Calculated properties

Task: estimate the r²SCAN result for hexagonal tungsten hafnium selenide (WHfSe4) (space group P-6m2, no. 187).
Answer: near-Fermi-level density of states (DOS, window half-width ≈ 0.2 eV) 0.131 states/eV per atom

Task: estimate the GGA-PBEsol result for rhombohedral Cd-Sn compound Cd5Sn (space group R32, no. 155) (+2% equibiaxial strain in (0001)).
Answer: near-Fermi-level density of states (DOS, window half-width ≈ 0.2 eV) 0.420 states/eV per atom and mean in-plane stress σ_∥ (positive = tensile) 1.689 GPa

Task: estimate the PW91 result for TiNiCuCd (space group P4mm) (on the lattice of TiNiCuZn).
Answer: near-Fermi-level density of states (DOS, window half-width ≈ 0.2 eV) 0.480 states/eV per atom and ⟨v_F⟩ 3.847 10⁵ m/s

Task: estimate the GGA-PBE result for tetragonal Na2Mn2AsP (space group P4mm, no. 99) (remark: not the ground state).
Answer: near-Fermi-level density of states (DOS, window half-width ≈ 0.2 eV) 0.617 states/eV per atom, electron spin polarization in an energy window around E_F -7.41 % and maximum local spin moment 1.733 Bohr magnetons

Q: What does DFT-LDA give for titanium nitride (TiN)?
A: The near-Fermi-level density of states (DOS, window half-width ≈ 0.2 eV) is 0.390 states/eV per atom and the ⟨v_F⟩ is 7.492 10⁵ m/s.

Task: estimate the vdW-DF-cx result for LiNbSe3 (space group R-3c) (remark: doubtful).
Answer: near-Fermi-level density of states (DOS, window half-width ≈ 0.2 eV) 0.164 states/eV per atom

Task: estimate the r²SCAN+rVV10 result for orthorhombic ruthenium palladium nickel silicide (RuPdNiSi6) (space group Imm2, no. 44).
Answer: near-Fermi-level density of states (DOS, window half-width ≈ 0.2 eV) 0.227 states/eV per atom

Task: estimate the WC result for orthorhombic hafnium vanadium selenide (HfVSe4) (space group Cmmm, no. 65).
Answer: near-Fermi-level density of states (DOS, window half-width ≈ 0.2 eV) 0.633 states/eV per atom, electron spin polarization in an energy window around E_F 81.08 % and maximum local spin moment 1.431 Bohr magnetons

Task: estimate the GGA-PBEsol result for rock-salt LaSb (space group Fm-3m) (+2% biaxial strain in the (001) plane, other dimensions held) (remark: doubtful).
Answer: near-Fermi-level density of states (DOS, window half-width ≈ 0.2 eV) 0.143 states/eV per atom

Task: estimate the GGA-PBEsol result for FeB-type YPt (space group Pnma) (+1.2% uniaxial strain along [001]).
Answer: near-Fermi-level density of states (DOS, window half-width ≈ 0.2 eV) 0.591 states/eV per atom, E(ε) − E(0) 0.857 meV atom⁻¹ and uniaxial normal stress (compression negative) 1.177 GPa

Task: estimate the GGA-PBEsol result for orthorhombic platinum nickel silicide (PtNiSi2) (space group Pmc21, no. 26) (under an applied pressure of 10 GPa).
Answer: near-Fermi-level density of states (DOS, window half-width ≈ 0.2 eV) 0.214 states/eV per atom

Q: What does GGA-PBE give for cubic Ni-Mn-Ga compound Ni2MnGa (space group Fm-3m, no. 225) (-1% equibiaxial strain in (001))?
A: The near-Fermi-level density of states (DOS, window half-width ≈ 0.2 eV) is 0.700 states/eV per atom, the ⟨v_F⟩ is 4.125 10⁵ m/s, the electron spin polarization in an energy window around E_F is -33.74 %, the maximum local spin moment is 3.302 Bohr magnetons, the E(ε) − E(0) is -0.074 meV atom⁻¹ and the mean in-plane stress σ_∥ (positive = tensile) is 0.039 GPa.
In experiments on unstrained Ni2MnGa (Fm-3m), the ordered moment is 3.05 μB (for Mn, 220 K, powder neutron diffraction).

Task: estimate the DFT-LDA result for tetragonal Al-Nb-Ru compound Al4NbRu5 (space group P4/m, no. 83) (applied [110]–[001] shear of +4.5%).
Answer: near-Fermi-level density of states (DOS, window half-width ≈ 0.2 eV) 0.573 states/eV per atom

Q: What does r²SCAN give for tetragonal hafnium nitride (Hf2N) (space group P42/mnm, no. 136) (under an applied pressure of 8 GPa)?
A: The near-Fermi-level density of states (DOS, window half-width ≈ 0.2 eV) is 0.385 states/eV per atom.

Task: estimate the GGA-PBE result for rhombohedral lanthanum platinum silicide (LaPt2Si) (space group R-3m, no. 166) (-1% [11-20] uniaxial strain).
Answer: near-Fermi-level density of states (DOS, window half-width ≈ 0.2 eV) 0.456 states/eV per atom, ⟨v_F⟩ 6.095 10⁵ m/s, E(ε) − E(0) 0.802 meV atom⁻¹ and uniaxial normal stress (compression negative) -1.225 GPa

Task: estimate the GGA-PBEsol result for orthorhombic Ti-Mo compound TiMo (space group Cmmm, no. 65).
Answer: near-Fermi-level density of states (DOS, window half-width ≈ 0.2 eV) 1.138 states/eV per atom and ⟨v_F⟩ 4.650 10⁵ m/s

Q: What does DFT-LDA give for hexagonal molybdenum niobium selenide (MoNbSe4) (space group P-6m2, no. 187) (-1.6% equibiaxial strain in (0001))?
A: The near-Fermi-level density of states (DOS, window half-width ≈ 0.2 eV) is 0.470 states/eV per atom.

Task: estimate the vdW-DF-cx result for orthorhombic Ag-Cu-Au-Sn compound AgCuAu2Sn2 (space group Immm, no. 71) (-2% equibiaxial strain in (010)) (remark: doubtful: it relaxed to a cell whose proportions differ from the given one's by over 8%).
Answer: near-Fermi-level density of states (DOS, window half-width ≈ 0.2 eV) 0.333 states/eV per atom, E(ε) − E(0) 5.882 meV atom⁻¹ and mean in-plane stress σ_∥ (positive = tensile) -2.400 GPa

Q: What does GGA-PBEsol give for hexagonal In-Bi compound InBi5 (space group P-62m, no. 189) (remark: doubtful)?
A: The near-Fermi-level density of states (DOS, window half-width ≈ 0.2 eV) is 0.573 states/eV per atom.

Q: What does GGA-PBEsol give for orthorhombic Pd-Cu-Sn compound PdCuSn8 (space group C222, no. 21) (same cell size and shape as PdAuSn8)?
A: The near-Fermi-level density of states (DOS, window half-width ≈ 0.2 eV) is 0.405 states/eV per atom.

Q: What does revPBE give for orthorhombic ordered Si0.5Ge0.25Sn0.25 (space group Pmma, no. 51) (+1.6% [100] uniaxial strain)?
A: The near-Fermi-level density of states (DOS, window half-width ≈ 0.2 eV) is 0.091 states/eV per atom.

Q: What does r²SCAN give for rhombohedral MoNbCN (space group R3m, no. 160)?
A: The near-Fermi-level density of states (DOS, window half-width ≈ 0.2 eV) is 0.371 states/eV per atom.

Q: What does r²SCAN give for orthorhombic Hf2Zr2CN3 (space group Imm2, no. 44)?
A: The near-Fermi-level density of states (DOS, window half-width ≈ 0.2 eV) is 0.254 states/eV per atom.

Q: What does GGA-PBE give for Re2Ag (space group Fmmm)?
A: The near-Fermi-level density of states (DOS, window half-width ≈ 0.2 eV) is 0.615 states/eV per atom and the ⟨v_F⟩ is 6.631 10⁵ m/s.

Q: What does GGA-PBEsol give for ZrRu3C (space group Pm-3m) (at 2 GPa)?
A: The near-Fermi-level density of states (DOS, window half-width ≈ 0.2 eV) is 0.288 states/eV per atom.

Task: estimate the r²SCAN result for tetragonal Fe-Pt-Co compound FePt2Co (space group P4/mmm, no. 123).
Answer: near-Fermi-level density of states (DOS, window half-width ≈ 0.2 eV) 0.431 states/eV per atom, ⟨v_F⟩ 5.593 10⁵ m/s, electron spin polarization in an energy window around E_F -35.26 % and maximum local spin moment 3.370 Bohr magnetons

Task: estimate the GGA-PBE result for a 2D sheet of ordered HfTe1.5S1.5 (under an in-plane biaxial strain of +3%).
Answer: near-Fermi-level density of states (DOS, window half-width ≈ 0.2 eV) 0.187 states/eV per atom

Q: What does PW91 give for hexagonal SiC (space group P63/mmc, no. 194) (-2% [11-20] uniaxial strain)?
A: The near-Fermi-level density of states (DOS, window half-width ≈ 0.2 eV) is 0.112 states/eV per atom.

Task: estimate the GGA-PBE result for hexagonal Ba2Hf2Se3Te3 (space group P-6m2, no. 187) (under an applied pressure of 1 GPa).
Answer: near-Fermi-level density of states (DOS, window half-width ≈ 0.2 eV) 0.276 states/eV per atom

Q: What does GGA-PBE give for anatase VO2 (same cell size and shape as TiO2)?
A: The near-Fermi-level density of states (DOS, window half-width ≈ 0.2 eV) is 0.740 states/eV per atom, the electron spin polarization in an energy window around E_F is 100 % and the maximum local spin moment is 0.915 Bohr magnetons.

Task: estimate the GGA-PBE result for dhcp Al (initial symmetry P63/mmc).
Answer: near-Fermi-level density of states (DOS, window half-width ≈ 0.2 eV) 0.411 states/eV per atom, Voigt–Reuss–Hill shear modulus 27.71 GPa, E_VRH 74.27 GPa and ΔE vs. FCC 14.13 meV atom⁻¹
When Al (Fm-3m) is measured, the Young's modulus is 70 GPa (thin rod). When Al (fcc, Fm-3m) is measured, the shear modulus is 25 GPa (298 K).

Q: What does PBE+D3(BJ) give for hexagonal niobium tungsten sulfide (NbWS4) (space group P-6m2, no. 187) (+4.5% equibiaxial strain in (0001))?
A: The near-Fermi-level density of states (DOS, window half-width ≈ 0.2 eV) is 0.487 states/eV per atom, the E(ε) − E(0) is 58.21 meV atom⁻¹ and the mean in-plane stress σ_∥ (positive = tensile) is 10.41 GPa.